DFT results

Within DFT (PBEsol), Ge3 Ni4 Si1 (No. 11) is found to have a resistivity at 300 K of 11.0 μΩ cm.